Simulation summary

Formula & Space group & System & Method & Calculated min. direct gap [eV] \\
\hline
O$_6$SeY$_2$ & I$\bar{4}$2m & -2% (110) biaxial strain & TPSSh & 4.983 \\